Simulation summary

[HSE06] HZO [Pc], Ta_Hf–Al_Zr complex, polar orthorhombic phase, Hf and Zr in alternate (001) planes, charge +1, spin 1/2, about C1 symmetry, nucleus: Al with 6 O at 1.92 to 1.98 Å, part of the defect, 1.96 Å from the atom with the most spin (remark: a lower, rearranged state exists; the isotropic part lacks core polarization): principal ²⁷Al hyperfine value (smallest in size) = -23.2 MHz, principal ²⁷Al hyperfine value (middle in size) = -25.9 MHz, principal ²⁷Al hyperfine value (largest in size) = -26.3 MHz
[HSE06 ΔSCF on r2SCAN geometries] a-InGaZnO4 (cooling rate 3 K/ps), O atom (neighbours Ga at 1.85 Å (which has 4 O), Ga at 1.90 Å (3 O), In at 2.16 Å (5 O); 2.93 Å from the defect) at an O vacancy (charge 0; the missing O was bonded to 1 In, 1 Ga and 1 Zn; nearest metals Ga at 1.6 Å, Zn at 1.6 Å, In at 1.9 Å, Ga at 3.5 Å and Ga at 3.6 Å) (remark: not checked against measurements; a learned potential made the glass): core-level O 1s binding-energy shift (relative to its element's mean in the defect-free film) = 0.33 eV